Calculated properties

compound & method & remark & ΔE$_{hop}$, easy direction [eV] \\
\hline
single W adatom on Ru(0001) with Al in a quarter of its top layer & RPBE & not checked against measurements; the added element's arrangement is assumed & 1.448 \\